{"compound": "one Cs atom on a free-standing pristine WSe₂ monolayer with the trigonal prismatic 1H structure", "system": "at the transition state for crossing the sheet", "method": "r2SCAN+rVV10", "distortion energy of the sheet [eV]": 8.56}
{"compound": "Rh adatom on a free-standing 1T-PtS₂ monolayer containing a single top-layer S vacancy", "system": "at the transition state for crossing the sheet", "method": "r2SCAN+rVV10", "distortion energy of the sheet [eV]": 4.65}
{"compound": "one W atom on a free-standing 1H-MoS₂ sheet missing one complete MoS_6 trigonal prism", "system": "at the transition state for crossing the sheet", "method": "r2SCAN+rVV10", "distortion energy of the sheet [eV]": 1.66}
{"compound": "single V atom on a freestanding h-BN sheet, one layer thick, with a divacancy", "system": "at the transition state for crossing the sheet", "method": "r2SCAN+rVV10", "distortion energy of the sheet [eV]": 1.04}
{"compound": "one Al atom on free-standing monolayer 1H-MoTe2 with O in place of one Te of the upper face", "system": "at the transition state for passing through", "method": "r2SCAN+rVV10", "distortion energy of the sheet [eV]": 2.66}
{"compound": "one Li atom on free-standing monolayer 1H-MoTe2 with O in place of one Te of the upper face", "system": "at the transition state for passing through", "method": "r2SCAN+rVV10", "distortion energy of the sheet [eV]": 1.61}
{"compound": "one Mg atom on a free-standing pristine WSe₂ monolayer with the trigonal prismatic 1H structure", "system": "at the transition state for crossing the sheet", "method": "r2SCAN+rVV10", "distortion energy of the sheet [eV]": 6.07}
{"compound": "Ca single atom + V_S(top) + V_S(bottom), same column, in free-standing 1H-MoS₂ monolayer", "system": "at the transition state for crossing the sheet", "method": "r2SCAN+rVV10", "distortion energy of the sheet [eV]": 4.82}
{"compound": "one Au adatom on free-standing monolayer 1H-MoS₂ carrying a columnar O double substitution of S", "system": "at the transition state for crossing the sheet", "method": "r2SCAN+rVV10", "distortion energy of the sheet [eV]": 7.48}
{"compound": "single Cu atom on freestanding 1H-MoS₂ monolayer with two adjacent S column vacancies (four S atoms missing)", "system": "at the transition state for crossing the sheet", "method": "r2SCAN+rVV10", "distortion energy of the sheet [eV]": 1.17}
{"compound": "Hf single atom + 21.8° 5/7 tilt GB (B-B bonds) in free-standing h-BN monolayer", "system": "at the transition state for crossing the sheet", "method": "r2SCAN+rVV10", "remark": "an electronic state is unsure", "distortion energy of the sheet [eV]": 9.51}
{"compound": "one gallium atom on an unsupported, defect-free monolayer of GaSe", "system": "at the transition state for crossing the sheet", "method": "r2SCAN+rVV10", "distortion energy of the sheet [eV]": 3.82}
{"compound": "one Xe atom on free-standing graphene with a six-atom hole (one ring) whose 6 rim atoms are replaced by N", "system": "at the transition state for passing through", "method": "r2SCAN+rVV10", "strain energy of the sheet [eV]": 0.15, "total magnetic moment μ_tot (spin contribution) [μ_B]": 0.00}
{"compound": "single Li atom on freestanding 1H-WS₂ monolayer with two adjacent S vacancies in the top S layer", "system": "at the transition state for crossing the sheet", "method": "r2SCAN+rVV10", "distortion energy of the sheet [eV]": 4.67}
{"compound": "single Au atom on freestanding monolayer 1H-MoSe₂ with one Mo and three adjacent Se atoms removed from the upper face", "system": "at the transition state for crossing the sheet", "method": "r2SCAN+rVV10", "distortion energy of the sheet [eV]": 0.76}
{"compound": "single Sb atom on free-standing monolayer 1H-MoS₂ with one S of the top layer substituted by O", "system": "at the transition state for crossing the sheet", "method": "r2SCAN+rVV10", "distortion energy of the sheet [eV]": 7.77}